DFT results

Sn2AuNi3 (space group P6/mmm), P6/mmm site ordering, fraction of unlike pairs = 67% | HSE06 hybrid DFT | calculated band gap 0.00 eV